| Compound | Symmetry | System | Functional | Volume [Å³ per atom] |
|---|---|---|---|---|
| monoclinic InGa₂AlO₆ | Cm | - | MACE-MPA-0 (machine-learned potential) | 11.5 |
| trigonal In₃GaSe₂S₂ | P3m1 | - | rev-vdW-DF2 | 27.4 |
| monoclinic Ga₃PAs₂ | Cm | Cm-type ordering | PET-OMat-S (machine-learned potential) | 22.8 |
| cubic Au₃Ge | Fm3̄m | - | DFT (PBEsol) | 17.5 |